First-principles data

compound	space group	case	functional	remark	vacuum work function [eV]
intermetallic MgAu2Sn(110) surface	Fm-3m	7.1 Å film	MVS	doubtful	4.46
TiRhCoZn	F-43m	(110) surface, 8.3 Å film	DFT-HSE06	-	4.35
LiYbCu2P2 (lithium ytterbium copper phosphide)	P-3m1	(10-10) face, 13.6 Å film	DFT-HSE06	-	5.11
Ca3AuIn3Ge2 (calcium gold indium germanide)	P-62m	(10-10) face, 19.0 Å film	r²SCAN+SOC	-	3.18